Calculated properties

At the rev-vdW-DF2 level, the band of the O-H stretch of weakly hydrogen-bonded OH bonded to Hf and Si (one mode per cell) at the reacting site after the step O-H* + O-Hf(OH)3* → (O)2Hf(OH)2* + H2O (earlier: HfCl4 binds at O-H and loses Cl as HCl, then H2O replaces the grafted group's Cl with OH, releasing HCl (three times)) on OH-terminated amorphous SiO₂ (4.1 OH nm⁻²) (1.5 nm² cell) (remark: not checked against measurements; one small patch, and a learned potential made the glass; the product may have lower forms) shows an IIR per cell (E ⊥ surface) of 6.9 km/mol.